{"compound": "Pd3Rh/Ir(111) at +2% strain", "method": "Our DFT code (PBE)", "d-band centre (εd) [eV]": -2.26, "lowest energy of exchange with the subsurface layer [eV]": 0.10, "residual of OH from the linear scaling relationship (LSR) [eV]": -0.20, "overpotential η of oxygen reduction [V]": 1.31, "hydrogen overpotential [V]": 0.28}
{"compound": "Au/Ir(111) at +1% strain", "method": "VASP (RPBE)", "d-band centre (εd) [eV]": -3.40, "lowest energy of exchange with the subsurface layer [eV]": 1.46, "overpotential η of oxygen reduction [V]": 0.789, "dissolution potential U_diss [V]": 1.60}
{"compound": "Pd/Pt(111) at 150 °C", "method": "RPBE", "d-band centre (εd) [eV]": -1.83, "lowest energy of exchange with the subsurface layer [eV]": -0.05, "CO adsorption energy E_ads [eV]": -1.53}
{"compound": "Pd3Au on Pt-covered Ru(0001)", "method": "RPBE", "d-band centre (εd) [eV]": -1.99, "lowest energy of exchange with the subsurface layer [eV]": 0.11}
{"compound": "Pt3Ga/Re/Ru(0001) at −0.2% strain, 190 °C", "method": "VASP (RPBE)", "d-band centre (εd) [eV]": -2.77, "lowest energy of exchange with the subsurface layer [eV]": 1.62, "CO adsorption energy E_ads [eV]": -0.821, "M–CO stretching frequency of atop CO [cm⁻¹]": 435, "C–O stretching wavenumber of CO adsorbed at a top site [cm⁻¹]": 2068}
{"compound": "Ir/Rh(111) at +1.4% strain, 100 °C", "method": "RPBE", "d-band centre (εd) [eV]": -2.05, "lowest energy of exchange with the subsurface layer [eV]": -0.13, "CO adsorption energy E_ads [eV]": -1.77}
{"compound": "Pt(111) facet", "method": "RPBE", "d-band centre (εd) [eV]": -2.15, "lowest energy of exchange with the subsurface layer [eV]": 0.00}
{"compound": "Au-covered Pt(111)", "method": "Our DFT code (PBE)", "d-band centre (εd) [eV]": -3.36, "lowest energy of exchange with the subsurface layer [eV]": 0.21, "residual of OH from the linear scaling relationship (LSR) [eV]": 0.13, "overpotential η of oxygen reduction [V]": 0.723}
{"compound": "Rh3Cu/Ir(111) at +1.5% strain, 110 °C", "method": "Our DFT code (PBE)", "d-band centre (εd) [eV]": -1.79, "lowest energy of exchange with the subsurface layer [eV]": 0.00, "C–O stretching wavenumber of CO adsorbed at a top site [cm⁻¹]": 2020, "desorption temp. [K]": 592, "Θ_CO [ML]": 0.75}
{"compound": "Cu3Ag/Rh(111) at −1% strain", "method": "Our DFT code (PBE)", "d-band centre (εd) [eV]": -2.20, "lowest energy of exchange with the subsurface layer [eV]": 0.49, "overpotential η of oxygen reduction [V]": 1.53, "hydrogen overpotential [V]": 0.11}
{"compound": "Ir(111) surface under −2% strain at 300 °C", "method": "Our DFT code (PBE)", "d-band centre (εd) [eV]": -2.46, "lowest energy of exchange with the subsurface layer [eV]": 0.00, "C–O stretching wavenumber of CO adsorbed at a top site [cm⁻¹]": 2053, "Θ_CO [ML]": 0.27}
{"compound": "Rh3Ag overlayer on Ir(111)", "method": "Our DFT code (PBE)", "d-band centre (εd) [eV]": -1.84, "lowest energy of exchange with the subsurface layer [eV]": 0.22, "overpotential η of oxygen reduction [V]": 1.43, "hydrogen overpotential [V]": 0.44, "dissolution potential U_diss [V]": 0.61}
{"compound": "Pt3Ag layer on the (111) face of rhodium held at 100 °C", "method": "VASP (RPBE)", "d-band centre (εd) [eV]": -2.26, "lowest energy of exchange with the subsurface layer [eV]": 0.44, "M–CO stretching frequency of atop CO [cm⁻¹]": 474, "desorption temp. [K]": 298, "Θ_CO [ML]": 0.25}
{"compound": "Pd3Pt/Rh(111), 50 °C", "method": "VASP (RPBE)", "d-band centre (εd) [eV]": -2.00, "lowest energy of exchange with the subsurface layer [eV]": 0.36, "M–CO stretching frequency of atop CO [cm⁻¹]": 479, "desorption temp. [K]": 367, "Θ_CO [ML]": 0.30}
{"compound": "Cu3Rh overlayer on Rh/Ir(111) (+1% strain, 250 °C)", "method": "Our DFT code (PBE)", "d-band centre (εd) [eV]": -2.07, "lowest energy of exchange with the subsurface layer [eV]": 0.36, "CO adsorption energy E_ads [eV]": -2.17, "M–CO stretching frequency of atop CO [cm⁻¹]": 494, "C–O stretching wavenumber of CO adsorbed at a top site [cm⁻¹]": 2010}